Computed values

Formula, Symmetry, Theory, Remark, mh* (harmonic average over directions) [m_e]
BiGe2SbSe5, P3m1, r2SCAN, -, 0.136
BaCaZrTiO6, F-43m, PBEsol, doubtful, 1.190